Computed values

1. LaAuZn2In (I-4m2): GGA-PBEsol elastic modulus C$_{33}$ 117.7 GPa, elastic modulus C$_{44}$ 44.48 GPa, Poisson's ratio ν$_{H}$ in the Hill approximation 0.356, longitudinal wave velocity of the polycrystalline aggregate 3.621 km s⁻¹, aggregate shear-wave velocity V$_{S}$ 1.713 km s⁻¹, elastic Debye temperature θ$_{D}$ 208.7 K
2. scheelite-type BaMoO4 (I41/a): HSE formation energy from the elements -2.62 eV atom⁻¹ [expt.: formation enthalpy = -1516.3 kJ/mol (tetragonal, 298 K)]
3. SnCd$_{2}$SiP$_{4}$ (I$\bar{4}$, no. 82), (100) surface, t$_{film}$ = 8.6 Å: r²SCAN electron affinity (EA) 4.10 eV
4. FeSc$_{2}$Mg (P4/mmm, no. 123), (110) surface, t$_{film}$ = 6.6 Å: r²SCAN average nearest-neighbor distance 2.726 Å, geometric slab thickness excluding atomic radii 4.492 Å, minimum interatomic distance 2.504 Å